Simulation summary

Q: What does PBEsol give for a defect pair of the N interstitial and a vacant Al site (N_i–Va_Al) in Al6Re (space group Cmcm) (vacancy on the 8f Al site, in another hole beside the vacant site) (remark: not checked against measurements)?
A: The formation energy relative to that of another arrangement of the same pair is -0.37 eV, the defect formation energy relative to the lowest-energy N site at the Al-rich limit where a native defect becomes spontaneous is 1.47 eV, the defect formation energy relative to the lowest-energy N site at the Re-rich limit where a native defect becomes spontaneous is 0.92 eV and the formation energy above that of the most favorable N site, for chemical potentials at the middle of their allowed range is 1.14 eV.